First-principles data

## As2Ge2Te5 [P-3m1]
r2SCAN+D4 results
density: 6.28 g/cm³
energy above competing phases: 39 meV/atom
expt.: density 6.3 g/cm³ (trigonal, X-ray density)

## CsCuSe [R-3c]
r2SCAN+rVV10 results
density: 4.35 g/cm³
cohesive energy: 3.27 eV/atom